Simulation summary

C18H15IO (P21) was studied in r2SCAN+rVV10, where its I quadrupolar coupling magnitude equals 1777 MHz and its highest ν_NQR(I) equals 533 MHz.

Within r2SCAN, Sn3Yb (Pm-3m) (remark: metallic, and in good metals electrons carry most of the heat) is found to have a K/G of 2.02, a longitudinal speed of sound of 3.27 km s⁻¹, a shear sound velocity of 1.79 km s⁻¹, a mean sound speed of 1.99 km s⁻¹, a Debye temp. of 201 K and a minimum lattice thermal conductivity κ_min of 0.44 W m⁻¹ K⁻¹.

Within r2SCAN+rVV10, Cs2Pm2S6Zr (C2/m) is found to have an electron effective mass for density of states calculations of 0.85 m0, a Nc at 300 K of 2e+19 per cm³, a gap to the next-higher conduction band of 0.36 eV, a mh of 0.97 m0, a hole DOS effective mass of 2.2 m0 and a valence-band effective DOS at 300 K of 7.9e+19 per cm³.

Within r2SCAN, Sc6PtCu2 (Immm) is found to have a Drude plasma energy ħΩ_p of 1.93 eV, a square root of the mean-square Fermi velocity of 1.79 ×10⁵ m/s, a ρ0λ product of 26.4 ×10⁻¹⁶ Ω m², a plasma frequency along the direction where it is lowest of 1.82 eV, a maximum plasma energy ħω_p of 2.03 eV and a product of bulk resistivity and mean free path (ρ0λ) along the optimal axis of 24.4 ×10⁻¹⁶ Ω m².